Calculated properties

crystal & system & functional & remark & total electron-impact ionization cross section at 12 eV [Å²] & total electron-impact ionization cross section at 15 eV [Å²] & total electron-impact ionization cross section at 20 eV [Å²] & total electron-impact ionization cross section at 30 eV [Å²] & total electron-impact ionization cross section at 50 eV [Å²] & total electron-impact ionization cross section at 70 eV [Å²] \\
\hline
gaseous SiH(CF3) & name: hydrido(trifluoromethyl)silicon & binary-encounter-Bethe (BEB) theory on Hartree-Fock orbitals with an ωB97M-V threshold & not checked against measurements & 0.352 & 0.949 & 2.01 & 4.27 & 6.52 & 7.32 \\
gaseous IO2 & name: iodine dioxide & binary-encounter-Bethe (BEB) theory on Hartree-Fock orbitals with an ωB97M-V threshold & not checked against measurements; its ionization threshold is unsure & 0.117 & 0.576 & 1.88 & 3.97 & 5.90 & 6.50 \\
gaseous YCl2(OMe) & name: dichloro(methoxo)yttrium & binary-encounter-Bethe (BEB) theory on Hartree-Fock orbitals with an ωB97M-V threshold & not checked against measurements; Hartree-Fock's electronic state may differ from DFT's & 0.173 & 2.07 & 5.44 & 9.88 & 13.6 & 14.4 \\
gaseous SiH2MeCl & name: chloro(methyl)silane & binary-encounter-Bethe (BEB) theory on Hartree-Fock orbitals with an ωB97M-V threshold & not checked against measurements & 0.0970 & 1.01 & 3.40 & 6.77 & 9.33 & 9.74 \\
gaseous WO2(OMe)2 & name: dimethoxodioxotungsten & binary-encounter-Bethe (BEB) theory on Hartree-Fock orbitals with an ωB97M-V threshold & not checked against measurements; Hartree-Fock's electronic state may differ from DFT's & 0.0955 & 0.757 & 3.21 & 7.80 & 12.3 & 13.8 \\
gaseous GeCl(OH) & name: chloro(hydroxo)germanium & binary-encounter-Bethe (BEB) theory on Hartree-Fock orbitals with an ωB97M-V threshold & not checked against measurements & 0.204 & 1.14 & 2.99 & 5.53 & 7.54 & 7.94 \\
gaseous SeO2Br2 & name: dibromodioxoselenium & binary-encounter-Bethe (BEB) theory on Hartree-Fock orbitals with an ωB97M-V threshold & not checked against measurements & 0.0420 & 1.05 & 3.69 & 7.60 & 11.1 & 11.9 \\
gaseous SnF4(py) & name: tetrafluoro(pyridine)tin & binary-encounter-Bethe (BEB) theory on Hartree-Fock orbitals with an ωB97M-V threshold & not checked against measurements & 0.119 & 0.725 & 2.99 & 8.31 & 13.9 & 15.9 \\
gaseous ZnCl2 & name: zinc dichloride & binary-encounter-Bethe (BEB) theory on Hartree-Fock orbitals with an ωB97M-V threshold & not checked against measurements & 0.0438 & 1.13 & 3.31 & 6.03 & 8.33 & 8.81 \\
gaseous AsHF2 & name: difluoroarsine & binary-encounter-Bethe (BEB) theory on Hartree-Fock orbitals with an ωB97M-V threshold & not checked against measurements & 0.0769 & 0.400 & 1.13 & 2.81 & 4.47 & 5.07 \\
gaseous RuCl2 & name: ruthenium dichloride & binary-encounter-Bethe (BEB) theory on Hartree-Fock orbitals with an ωB97M-V threshold & not checked against measurements; Hartree-Fock's electronic state may differ from DFT's & 0.217 & 1.62 & 4.27 & 7.67 & 10.3 & 10.8 \\
gaseous PtBr2 & name: platinum dibromide & binary-encounter-Bethe (BEB) theory on Hartree-Fock orbitals with an ωB97M-V threshold & not checked against measurements; Hartree-Fock's electronic state may differ from DFT's & 0.340 & 2.15 & 5.26 & 9.16 & 12.0 & 12.5 \\
gaseous Si(OH)(OMe)3 & name: hydroxytrimethoxysilane & binary-encounter-Bethe (BEB) theory on Hartree-Fock orbitals with an ωB97M-V threshold & not checked against measurements & 0.248 & 1.23 & 4.12 & 9.55 & 14.8 & 16.4 \\
gaseous SiMe2(OH)2 & name: dihydroxydimethylsilane & binary-encounter-Bethe (BEB) theory on Hartree-Fock orbitals with an ωB97M-V threshold & not checked against measurements & 0.164 & 0.750 & 3.22 & 7.17 & 10.7 & 11.7 \\
gaseous OCH2CF3 & name: 2,2,2-trifluoroethoxyl radical & binary-encounter-Bethe (BEB) theory on Hartree-Fock orbitals with an ωB97M-V threshold & not checked against measurements & 0.0131 & 0.123 & 0.715 & 2.90 & 5.61 & 6.82 \\
gaseous Si(OH)4 & name: tetrahydroxysilane & binary-encounter-Bethe (BEB) theory on Hartree-Fock orbitals with an ωB97M-V threshold & not checked against measurements; its ionization threshold is unsure & 0.0196 & 0.401 & 1.92 & 4.90 & 7.87 & 8.95 \\
gaseous ZrO(OH)2 & name: dihydroxooxozirconium & binary-encounter-Bethe (BEB) theory on Hartree-Fock orbitals with an ωB97M-V threshold & not checked against measurements; Hartree-Fock's electronic state may differ from DFT's & 0.256 & 1.16 & 3.04 & 5.78 & 8.30 & 9.18 \\
gaseous Br2 & name: bromine & binary-encounter-Bethe (BEB) theory on Hartree-Fock orbitals with an ωB97M-V threshold & not checked against measurements & 0.481 & 1.61 & 3.78 & 6.24 & 7.91 & 8.01 \\
gaseous GaH3 & name: gallium trihydride & binary-encounter-Bethe (BEB) theory on Hartree-Fock orbitals with an ωB97M-V threshold & not checked against measurements & 0.175 & 0.919 & 2.06 & 3.44 & 4.39 & 4.50 \\
gaseous GeF3I & name: trifluoroiodogermane & binary-encounter-Bethe (BEB) theory on Hartree-Fock orbitals with an ωB97M-V threshold & not checked against measurements & 0.311 & 1.27 & 2.90 & 5.85 & 8.47 & 9.23 \\
gaseous HfCl3(O2CH) & name: trichloro(formato)hafnium & binary-encounter-Bethe (BEB) theory on Hartree-Fock orbitals with an ωB97M-V threshold & not checked against measurements; Hartree-Fock's electronic state may differ from DFT's & 0.0491 & 1.24 & 4.88 & 10.1 & 14.7 & 16.0 \\
gaseous WO2Me2 & name: dimethyldioxotungsten & binary-encounter-Bethe (BEB) theory on Hartree-Fock orbitals with an ωB97M-V threshold & not checked against measurements; Hartree-Fock's electronic state may differ from DFT's & 0.0955 & 0.703 & 3.20 & 7.18 & 10.8 & 11.8 \\
gaseous NHCl2 & name: dichloroamine & binary-encounter-Bethe (BEB) theory on Hartree-Fock orbitals with an ωB97M-V threshold & not checked against measurements & 0.186 & 1.02 & 2.81 & 5.46 & 7.73 & 8.24 \\
gaseous MnOF2 & name: difluorooxomanganese & binary-encounter-Bethe (BEB) theory on Hartree-Fock orbitals with an ωB97M-V threshold & not checked against measurements; its ionization threshold is unsure; Hartree-Fock's electronic state may differ from DFT's & 0.00505 & 0.0709 & 0.622 & 2.31 & 4.24 & 5.11 \\
gaseous C2H5Br & name: bromoethane & binary-encounter-Bethe (BEB) theory on Hartree-Fock orbitals with an ωB97M-V threshold & not checked against measurements & 0.606 & 1.74 & 3.99 & 7.04 & 9.40 & 9.75 \\
gaseous InH2Cl & name: chlorodihydridoindium & binary-encounter-Bethe (BEB) theory on Hartree-Fock orbitals with an ωB97M-V threshold & not checked against measurements & 0.173 & 1.37 & 3.38 & 5.74 & 7.67 & 8.01 \\
gaseous GeH2(OMe)2 & name: dimethoxygermane & binary-encounter-Bethe (BEB) theory on Hartree-Fock orbitals with an ωB97M-V threshold & not checked against measurements & 0.322 & 1.29 & 3.70 & 7.77 & 11.4 & 12.3 \\
gaseous MoF5(SMe) & name: pentafluoro(methanethiolato)molybdenum & binary-encounter-Bethe (BEB) theory on Hartree-Fock orbitals with an ωB97M-V threshold & not checked against measurements; Hartree-Fock's electronic state may differ from DFT's & 0.185 & 0.713 & 2.22 & 6.35 & 10.8 & 12.5 \\
gaseous SiMeBr3 & name: tribromo(methyl)silane & binary-encounter-Bethe (BEB) theory on Hartree-Fock orbitals with an ωB97M-V threshold & not checked against measurements & 0.363 & 2.65 & 6.97 & 12.4 & 16.4 & 16.8 \\
gaseous TaF4(OtBu) & name: (tert-butoxo)tetrafluorotantalum & binary-encounter-Bethe (BEB) theory on Hartree-Fock orbitals with an ωB97M-V threshold & not checked against measurements; Hartree-Fock's electronic state may differ from DFT's & 0.0577 & 0.557 & 3.06 & 8.80 & 14.7 & 16.9 \\
gaseous VOBr2 & name: dibromooxovanadium & binary-encounter-Bethe (BEB) theory on Hartree-Fock orbitals with an ωB97M-V threshold & not checked against measurements; its ionization threshold is unsure; Hartree-Fock's electronic state may differ from DFT's & 0.222 & 1.98 & 4.83 & 8.42 & 11.1 & 11.6 \\
gaseous ZrH3(SH) & name: trihydrido(sulfanyl)zirconium & binary-encounter-Bethe (BEB) theory on Hartree-Fock orbitals with an ωB97M-V threshold & not checked against measurements; Hartree-Fock's electronic state may differ from DFT's & 0.303 & 2.04 & 4.73 & 7.72 & 9.56 & 9.69 \\